TaIrSi (Pnma, #62), neutral C interstitial (C(i)), pure-element reservoirs, 24-atom supercell
functional: BLYP
remark: doubtful: it includes the strain energy of another functional's geometry
E_f: 2.5 eV

PtPd3In4 (R-3m, #166), neutral Pd vacancy (V(Pd)) (8-fold site), pure-element reservoirs, 32-atom supercell
functional: DFT-r2SCAN
E_f: 1.0 eV

Li2CoGeS4 (Pc, #7), neutral antisite Li on the Ge sublattice (Li(Ge)), pure-element reservoirs, 32-atom supercell
functional: DFT-PBEsol
E_f: 1.3 eV

Mo2NiAl5 (P4/mmm), neutral Ni-on-Al antisite (next to 8 Al and 4 Mo), 32-atom cell, from the pure elements
functional: DFT-r2SCAN
E_f: 1.2 eV

MoRu4Al3 (I4/mmm, #139), neutral antisite Ru on the Mo sublattice (Ru(Mo)), pure-element reservoirs, 32-atom supercell
functional: DFT-r2SCAN
E_f: 1.6 eV

Sc3Pd2Ge4 (C2/m, #12), neutral Pd vacancy (V(Pd)), pure-element reservoirs, 27-atom supercell
functional: DFT-PBEsol
E_f: 1.5 eV

HfZr2N3 (P-6m2, #187), neutral N vacancy (V(N)) (site 3 of 3), pure-element reservoirs, 48-atom supercell
functional: DFT-PBEsol
E_f: 3.6 eV

Ta5Mo3 (P4/mmm), neutral Mo-on-Ta antisite (site 3 of 3), 32-atom cell, Mo-rich
functional: r2SCAN+SOC
remark: doubtful: it includes the strain energy of another functional's geometry
E_f: -0.3 eV

BaCu4As2 (R-3m), neutral Cu vacancy (13-fold site), 28-atom cell, from the pure elements
functional: DFT-PBEsol
E_f: 0.2 eV

Sn4S7Te (Pm), neutral Sn-on-S antisite (site 4 of 7), 24-atom cell, from the pure elements
functional: HSE06+D3(BJ)
remark: doubtful: it includes the strain energy of another functional's geometry
E_f: 1.9 eV

LiSr3TaO6 (R-3c, #167), neutral Sr vacancy (V(Sr)), pure-element reservoirs, 44-atom supercell
functional: DFT-PBEsol
E_f: 8.5 eV

ScIrBi (F-43m), neutral Ir vacancy, 24-atom cell, from the pure elements
functional: DFT-HSE06
remark: doubtful: it includes the strain energy of another functional's geometry
E_f: 1.1 eV